CoMoAs (Pnma) by DFT (r2SCAN) → mean Bader basin volume (Mo) 14.2 Å³, mean Bader basin volume (Co) 10.8 Å³, mean Bader basin volume (As) 14.8 Å³
PtCs₂Cl₃F (Amm2) by r2SCAN+rVV10 shifted to the HSE06 gap → refractive index at long wavelengths 1.70, electronic permittivity 2.89, refractive index at 589 nm 1.73, birefringence at long wavelengths 0.130, birefringence at 589 nm 0.141, Abbe number 38
C₈H₁₂HgN₂S₂ (C2/c) by r2SCAN+rVV10 → distance to the next valence band 0.16 eV
PtCoSb₆ (C2/m) by r2SCAN+rVV10 → magnetic moment 0.10 μB per atom